Calculated properties

Formula; Space group; Functional; Result
C9H3Cl4NO2; P212121; r2SCAN+rVV10; "electrons per atom (filled shells, N 2p) 3.5; band centre from the valence band top (filled shells, N 2p) -2.82 eV; electrons per atom (filled shells, Cl 3p) 5.0; band centre from the valence band top (filled shells, Cl 3p) -2.63 eV"
Al1 Ca1 Pt2 Ti1; I4̄m2, #119; r2SCAN meta-GGA; "states at the Fermi level per eV per atom of its element (Ca 3d) 0.54; states at the Fermi level per eV per atom of its element (Ti 3d) 1.70; states at the Fermi level per eV per atom of its element (Pt 5d) 0.27; states at the Fermi level per eV per atom of its element (Al 3p) 0.69"